{"formula": "AgCuAl2Te4", "sg": "I-4", "xc": "DD-RSH-CAM with spin-orbit coupling", "calculated excess of the smallest direct bandgap over the fundamental bandgap at the DD-RSH-CAM level [eV]": 0.00}
{"formula": "Ga₃K", "sg": "No. 119", "xc": "DD-RSH-CAM with spin-orbit coupling", "calculated excess of the smallest direct bandgap over the fundamental bandgap at the DD-RSH-CAM level [eV]": 0.12}
{"formula": "Br₃InMg", "sg": "No. 62", "xc": "DD-RSH-CAM with spin-orbit coupling", "calculated excess of the smallest direct bandgap over the fundamental bandgap at the DD-RSH-CAM level [eV]": 0.37}
{"formula": "GaGeO₃", "sg": "No. 162", "xc": "DD-RSH-CAM with spin-orbit coupling", "calculated excess of the smallest direct bandgap over the fundamental bandgap at the DD-RSH-CAM level [eV]": 0.04}